Calculated properties

We ran WC on W3GeSi5 in Imm2 (-1.6% biaxial strain in the (001) plane) and found that its mean density of states in a window of roughly ±0.2 eV centred on E_F is 0.119 states/eV per atom.